rVV10 predicts that a two-dimensional (2D) nanosheet of HRhS₂ in Pmn2₁ (3 layers) has an IP of 5.5 eV.
PBEsol predicts that a neutral gallium monovacancy (site 4 of 7) in AlGa₇P₈ in R3m (48-atom cell, from the pure elements) has a formation energy E_f of 4.3 eV.
HSE06 predicts that a neutral platinum monovacancy (site 1 of 3) in Ga₃PdPt₄Sr₂ in P4̄m2 (30-atom cell, from the pure elements) (remark: doubtful: it includes the strain energy of another functional's geometry) has a formation energy E_f of 1.9 eV.
PBEsol+DMFT gives Cl substituting for Se in FeTeSe in P2/m (1 in 8) a maximum dynamically screened moment of a d shell in the paramagnetic state of 0.359 μB and a maximum instantaneous local moment of a d shell of 1.668 μB.